amorphous In-Ga-Zn-O (In:Ga:Zn = 10:1:1), In atom (with a share of the trapped electrons; neighbours O at 2.12, 2.14, 2.15, 2.21 and 2.25 Å; nearest metal Zn at 3.18 Å; 2.26 Å from the defect) at an O vacancy (charge 0; the missing O was bonded to 4 In; nearest metals In at 1.7 Å, In at 2.3 Å, In at 2.6 Å, In at 2.7 Å and Ga at 3.4 Å) | HSE06 ΔSCF on r2SCAN geometries (remark: not checked against measurements; a learned potential made the glass; it may ionize in a larger cell) | In 3d core-level shift (CLS) from the mean In binding energy in the pristine film -0.46 eV
gas-phase dissociative ionization e⁻ + Mo(NtBu)Br2 → Mo(NtBu)Br⁺ + Br + 2 e⁻ | B2GP-PLYP-D3(BJ)//ωB97X-D3(BJ) (remark: not checked against measurements; spin-contaminated) | thermodynamic energy threshold E_thr at 0 K 11.00 eV
gas-phase ion-pair formation e⁻ + InMeF → InF⁻ + CH3⁺ + e⁻ | B2GP-PLYP-D3(BJ)//ωB97X-D3(BJ) (remark: not checked against measurements) | thermodynamic energy threshold E_thr at 0 K 10.02 eV
N/W(110) (single adatom) | transition-state theory on r2SCAN+rVV10 (remark: this method missed its lab check on barriers) | hopping rate per path in the easiest direction at 25 °C 0.24 s⁻¹ | hopping rate per path in the easiest direction at 100 °C 98 s⁻¹ | hopping rate per path in the easiest direction at 250 °C 93000 s⁻¹ | hopping rate per path in the easiest direction at 400 °C 4.2e+06 s⁻¹
gas-phase ligand exchange Cu(iPr-amd) + SiH3N(CH3)2 → Cu(N(CH3)2) + SiH3N(C(CH3)(NCH(CH3)2))(CH(CH3)2), iPr-amd: N,N'-diisopropylacetamidinate | ωB97M-V//ωB97X-D3(BJ) (remark: not checked against measurements) | ΔH of reaction at 298 K 84.8 kJ/mol | reaction Gibbs energy ΔrG at 100 °C and 1 bar 87.8 kJ/mol | reaction Gibbs energy ΔrG at 200 °C and 1 bar 88.3 kJ/mol | reaction Gibbs energy ΔrG at 300 °C and 1 bar 88.8 kJ/mol | reaction Gibbs energy ΔrG at 400 °C and 1 bar 89.3 kJ/mol
amorphous In-Ga-Zn oxide (In:Ga:Zn = 1:3:2), Ga atom (neighbours O at 1.81, 1.82, 1.87 and 1.91 Å; nearest metal Zn at 3.08 Å; 2.39 Å from the defect) at interstitial H (charge +1; as a hydroxyl; nearest metals Ga at 2.4 Å, Zn at 2.5 Å, Ga at 2.9 Å, In at 3.0 Å and In at 3.0 Å) | HSE06 on r2SCAN geometries (remark: such values missed their lab check; a learned potential made the glass) | nuclear quadrupole coupling constant C_Q of ⁷¹Ga 16.7 MHz | η (EFG) 0.83
gaseous Ga(CH2Ph)Cl2⁺, doublet, cation of: (benzyl)dichlorogallium | ωB97X-D3(BJ) | energy of zero-point vibrations 3.305 eV
substitutional fluorine impurity (F_O) in an amorphous oxide of In and Zn in the atomic ratio 1:2, O site originally coordinated by four Zn atoms at 1.88, 1.92, 1.94 and 2.12 Å | DFT-r2SCAN (remark: a learned potential made the glass; not checked against measurements; one site in one model) | V_O filling energy per ½F₂ (charge 0 vacant, +1 occupied, εF at the CBM, negative if energy is released) -4.97 eV | V_O filling energy per ½F₂ (charge +2 vacant, +1 occupied, εF at the CBM, negative if energy is released) -3.92 eV
one ruthenium atom on free-standing monolayer 1H-TaS₂ with oxygen in place of one sulfur of the upper face | r2SCAN+rVV10 on rev-vdW-DF2 geometries (remark: not checked against measurements; a trap on the path costs more to leave; from below, a trap on the path costs more to leave; noisy, as this method makes the sheet falsely magnetic) | permeation barrier through the sheet from the upper side, relative to the adsorption site where the atom lands 2.08 eV | energy barrier for penetration through the sheet from below, measured from the landing site 2.68 eV
AlTiN₂ (space group I4₁/amd), oxygen interstitial (Oᵢ), most stable site, O takes a site of N and pushes that atom out, O next to 2 Al and 3 Ti and 1 N, host N displaced off the lattice sites, O taken from O2 gas | r2SCAN+rVV10 on rescaled r2SCAN geometries (remark: not checked against measurements) | E_sol (no ZPE) 0.47 eV | dissolution energy with r2SCAN zero-point correction 0.50 eV
gaseous AlMeCl2(NMe3) | PBE0-D3(BJ) | magnitude of the dipole moment 6.29 D | orbital energy of the HOMO -7.83 eV | calculated E_LUMO − E_HOMO 7.30 eV | E_ZPVE 428.6 kJ/mol | standard entropy S° at 298 K 448 J/(mol K) | harmonic vibrational frequency of the most intense IR band 510 cm-1
nitrogen vacancy near the Si₃N₄/Si(001) interface, 0.1 Å into the Si from interface 1, total charge +2, reaction: H in the N vacancy → the vacancy + H on a nearby anion | HSE06 + transition-state theory with a kT/h prefactor (remark: one path at one site in one model; the products have a lower arrangement; not checked against measurements) | common logarithm of the zero-point-corrected back-reaction rate in s⁻¹ at 125 °C -1.4 | common logarithm of the zero-point-corrected back-reaction rate in s⁻¹ at 400 °C 4.7
amorphous SiO₂ on an amorphous InGaZnO₄ substrate, Si atom (bonded to 3 O at 1.62 to 1.63 Å and 1 Si at 2.50 Å; 1.3 Å from the defect's centre; 4.0 Å into the amorphous SiO2 from the interface) at an O vacancy (charge 0; 3.0 Å into the amorphous SiO2 from the interface) in a stack | r2SCAN ΔSCF on HSE06 geometries (remark: atoms' shifts narrowly missed their lab check; one small model of the interface; the frozen core made Si's shifts 12% too large in test molecules) | Si 2p chemical shift relative to the same atom in the absence of the defect -0.80 eV
gaseous Hf(NMe2)2(OiPr)⁻, singlet, anion of: bis(dimethylamido)(isopropoxo)hafnium | ωB97X-D3(BJ) | Hirshfeld charge of the hafnium atom 0.19 e | lowest Hirshfeld charge on a single dimethylamido ligand -0.42 e | highest net Hirshfeld charge of any dimethylamide ligand -0.36 e | q_Hirshfeld(OiPr) -0.41 e
gas-phase reaction Cu(P(CH3)3)(acac) → Cu(acac) + P(CH3)3, acac: acetylacetonate | a collision-limit estimate on ωB97M-V//PBE0-D3(BJ) with Lindemann falloff (remark: not checked against measurements) | decadic logarithm of the maximum rate coefficient in s⁻¹ at 300 °C in 100 Pa of N₂ 2.6
an extra Ru atom in amorphous SiBCN with 8% H, Fermi level at mid-gap | DFT-r2SCAN (remark: not checked against measurements; the glass is a bond-switching model; the guest binds to a flaw of the glass in some cells) | most stable charge state 0.00 e
tetragonal (P42/nmc) HfO2 with Ce on 6.25% of the cation sites, clamped to the polar phase's (111) plane at +1% biaxial strain, in its own lowest orientation, one quasi-random Hf30Ce2O64 cell | r2SCAN+rVV10 (remark: this method missed its lab check; the tetragonal cell is distorted, and is tetragonal only on average; the atoms moved further after the cell was relaxed, which leaves some stress) | mean static dielectric constant at fixed strain 42.3 | static permittivity normal to the film at fixed strain, with its fourfold axis at about 55° to the film's normal 44.8 | minimum principal static dielectric constant (clamped, constant strain) 19.1 | intermediate principal static dielectric constant at constant strain 43.8 | ε_max^S (static, largest principal value) 64.0
H-covered (0001) surface of InN, reaction GaH(g) + H* → GaH2* (insertion in a surface bond) at a surface In atom, fractional H surface coverage 0.75, slab supercell with 1.30 nm² surface area per side | rev-vdW-DF2//r2SCAN+rVV10 (remark: not checked against measurements) | activation barrier relative to the adsorbed state 0.85 eV | saddle-point energy relative to the separated reactants -1.32 eV | activation energy of the reverse reaction -0.03 eV | max(Ej − Ei) over all states i and later states j of the reaction path 0.88 eV
Si-terminated PtSi(011) slab (axes b < a < c) carrying adsorbed SiCl₂ | RPBE//rev-vdW-DF2 (remark: the same calculation in rev-vdW-DF2 missed its lab check) | adsorption energy E_ads (negative = bound) -1.39 eV | formation energy (gas-phase references: HCl, SiH₄, H₂) -1.47 eV
amorphous SiO₂ network averaging 1/6 OH group per Si atom (model stoichiometry Si₃₆O₇₅H₆), reaction Si-OH + H2 → Si-H + H2O of one molecule with one Si-OH bond, at one 1.62 Å bond picked for a low transition state, with the attacked Si bonded to 4 O, and the leaving O to 1 H and 1 Si at an angle of 114° to the bond, with the molecule beside it, before it reacts | r2SCAN+rVV10 (remark: the glass is a bond-switching model) | Bader effective charge of the Si being attacked 3.25 e | QTAIM charge of the leaving O atom -1.47 e | partial charge (Bader) on the attacking H of the molecule 0.02 e | Bader charge q(H) of the transferred atom -0.01 e
clean (111) surface of copper, (cyclopentadienyl)tris(dimethylamido)hafnium adsorbed on a full inhibitor layer of 1-octanethiol (bound by OctSH → C8H17S* + ½ H2; 6.1 per nm²), 1.48 nm² periodic slab, gas held at 10 Pa | transition-state theory on r2SCAN+rVV10 (remark: not checked against measurements; with estimated vibrations) | common logarithm of the fraction of sites occupied by the intact molecule at equilibrium at 250 °C, disregarding reactions -11.5
gas-phase DI channel e⁻ + CoI₃ → 2e⁻ + CoI₂⁺ + I | B2GP-PLYP-D3(BJ)//ωB97X-D3(BJ) (remark: not checked against measurements; includes a large, rough spin-orbit shift; a ground state's spin is unsure) | thermodynamic energy threshold E_thr at 0 K 10.05 eV
CO₂ on Si-terminated tetragonal MoSi₂(112) | optB88-vdW//rev-vdW-DF2 (remark: the same calculation in rev-vdW-DF2 missed its lab check on binding energies) | harmonic Gibbs free energy of adsorption at 10 Pa and 200 °C 0.37 eV | harmonic Gibbs free energy of adsorption at 10 Pa and 300 °C 0.62 eV | harmonic Gibbs free energy of adsorption at 10 Pa and 400 °C 0.87 eV
amorphous In-Zn oxide (In:Zn = 1:5), O atom (bonded to 4 Zn; 3.89 Å from the defect) at interstitial H (charge -1; as H on metal; nearest metals Zn at 1.6 Å, Zn at 1.7 Å, Zn at 2.7 Å, Zn at 2.7 Å and Zn at 2.8 Å) | DFT-r2SCAN (remark: such values missed their lab check; a learned potential made the glass; usually not the lowest form at this charge) | ¹⁷O quadrupole coupling constant (C_Q) 2.61 MHz | η (EFG) 0.61
reactant complex of the gas-phase protolysis RhCp(CO)2 + HCOOH → Rh(HCOO)(CO)2 + CpH, singlet state | ωB97M-V//ωB97X-D3(BJ) (remark: not checked against measurements) | enthalpy minus the summed enthalpies of the isolated reactants, all at 298 K -27.7 kJ/mol
amorphous In-Ga-Zn-O (In:Ga:Zn = 3:1:2), O atom (bonded to 3 In and 1 Zn at 2.10 to 2.21 Å), quenched sample no. 6, free of defects | DFT-r2SCAN (remark: such values missed their lab check; a learned potential made the glass) | ¹⁷O quadrupole coupling constant (C_Q) -2.20 MHz | η (EFG) 0.88
SiMe4 adsorbed on Si(100)-(2×1), with one Cl on each dimer atom, intact molecule, surface coverage 0.85 nm^-2 | r2SCAN+rVV10 | shortest non-bonded adsorbate H to surface Cl distance 2.94 Å
AlN, nitrogen-site oxygen (O_N), charge state +1, free-carrier scattering neglected, defect concentration 1 × 10²⁰ cm⁻³, directionally averaged | HSE06 (partly with r2SCAN force constants) + T-matrix and Boltzmann transport (remark: the same calculation in r2SCAN missed its lab check on dopants that give free carriers; the defect's scattering is probably a little low) | phonon thermal conductivity at 300 K with defect-induced force-constant changes but no mass difference 296 W/mK
gas-phase reaction SeH(vinyl) → Se + C2H4 | ωB97M(2)//PBE0-D3(BJ) (remark: not checked against measurements) | enthalpy change of the reaction at 298 K 160.9 kJ/mol
amorphous InGaZnO4 of low density (5.24 g/cm³), O atom (bonded to 2 In and 1 Zn; 3.50 Å from the defect) at an O vacancy holding one H (charge +1; as H on metal; the missing O was bonded to 1 In, 1 Ga and 1 Zn; nearest metals Ga at 1.5 Å, Zn at 2.4 Å, In at 3.3 Å, Zn at 3.4 Å and Zn at 3.4 Å) | DFT-r2SCAN (remark: such values missed their lab check; a learned potential made the glass) | ¹⁷O quadrupole coupling constant (C_Q) 4.41 MHz | η (EFG) 0.41
reaction Rh(CH2CHCH2)(CO)2(g) + 1/2 H2(g) → Rh(s) + CH3CHCH2(g) + 2 CO(g) | ωB97M-V with measured sublimation enthalpies (remark: this method missed its lab check) | change in enthalpy on reaction, ΔH, at 298 K -0.48 eV
Co₂CaSi₂ (space group I4/mmm), geometry optimized at the r²SCAN level | r2SCAN + Boltzmann transport with a constant mean free path (remark: this method missed its lab check; the bands' parts of the mean Hall coefficient nearly cancel, so unequal scattering could change even its sign) | ordinary Hall effect (OHE) coefficient in a weak a-axis magnetic field at 295 K (negative for electrons) 1.87 ×10⁻¹⁰ m³/C | low-field ordinary Hall coefficient RH at 295 K for B ∥ c -2.92 ×10⁻¹⁰ m³/C | ordinary Hall coefficient R0 in the weak-field limit at 295 K, averaged over directions (negative for electron-like carriers) 0.273 ×10⁻¹⁰ m³/C